First-principles data

Compound  Case  Method  Remark  Result
ZB GaAs  nearest-neighbor V_{As}–H_{i} pair, m = 0 μB (q = 0) and 1 μB (q = -1), metastable geometry for q = 0 and -1  r2SCAN  one charge is never the lowest (negative U)  mass-weighted lattice relaxation ΔQ between the 0 and -1 charge states 5.41 amu^½ Å; largest single-atom relaxation between charge states 0 and -1 0.56 Å
sapphire (Al2O3)  nearest-neighbor Si_{Al}–H_{i} pair, N↑ − N↓ equivalent to 0 μB at q = +2 and 1 μB at q = +1  DD-r2SCAN  it has rearranged away from the named sites; one charge is never the lowest (negative U); the pair isn't bound at some charges  mass-weighted lattice relaxation ΔQ between the +2 and +1 charge states 2.18 amu^½ Å; largest single-atom relaxation between charge states +2 and +1 1.02 Å
β-Si3N4  nearest-neighbor Hf_{Si}–O_{i} pair, N↑ − N↓ equivalent to 0 μB at q = 0 and 1 μB at q = -1  r2SCAN  one charge is never the lowest (negative U)  mass-weighted lattice relaxation ΔQ between the 0 and -1 charge states 4.72 amu^½ Å; largest single-atom relaxation between charge states 0 and -1 0.73 Å